the reaction HfI2* + H* → HfI* + HI* on Hf/N-terminated HfN(100) / RPBE//rev-vdW-DF2 (remark: freeing the products takes more than this barrier; a reactant or product has no intact minimum) / activation barrier from the separately adsorbed reactants 3.05 eV
gas-phase reaction MoOF4 + Si(OCH3)(OSiH3)3 → MoO(CH3O)F3 + SiF(OSiH3)3, second reactant: a molecular model of a methoxy group; surface modeled: silica / ωB97X-D3(BJ) / reaction entropy at 298 K and 1 bar 0.0 J/(mol K)
β-Ga2O3 [C2/m], F on O's site next to Fe on Ga's site, in its lowest form at each charge / HSE (remark: not checked against measurements) / relaxation volume (charge 0) 5.6 Å³
surface reaction Al(N(CH₃)₂)(Me-amd)(ads) → Al(Me-amd)(ads) + N(CH₃)₂(ads) on RuAl(110) (Al/Ru termination), Me-amd: N,N'-dimethylacetamidinate / RPBE//rev-vdW-DF2 (remark: this method puts whole depositions too far uphill) / reaction energy (each species adsorbed separately) 0.31 eV
O/Ir(100) with 3.4 O atoms nm⁻² adsorbed on the originally clean surface, reaction H2O(g) → O(surface) + H2(g), lateral cell area of 1.18 nm² / r2SCAN+rVV10 (remark: this method missed its lab check) / mean reaction energy (from zero up to this coverage) 0.29 eV
the reaction MoHCp2* → MoH(Cp)* + (Cp)* on Si-terminated Mo5Si3(110) / RPBE//rev-vdW-DF2 (remark: this method puts whole depositions too far uphill) / reaction energy (each species adsorbed separately) -1.00 eV
N-Ga3 dangling bond near the polar GaN/Si₃N₄ interfaces, 0.9 Å into the GaN from interface 2, the N face, (000-1), of GaN against Si3N4, total charge 0, reaction: N• + H2 → N-H + H / LC-ωPBE (remark: one path at one site in one model; an end point may not be fully relaxed; not checked against measurements) / reaction energy from separated reactants to separated products -0.46 eV
gas-phase dissociation Se(OiPr)2 → Se(OiPr) + OiPr / B2GP-PLYP-D3(BJ)//ωB97X-D3(BJ) (remark: not checked against measurements) / bond dissociation energy at 0 K 2.49 eV